Calculated properties

Q: What does BEEF-vdW give for Pd6FeMg (I4mm)?
A: The near-Fermi-level density of states (DOS, window half-width ≈ 0.2 eV) is 0.858 states/eV per atom, the spin polarization near the Fermi level is -35.77 % and the maximum spin magnetic moment on a single atom is 3.269 Bohr magnetons.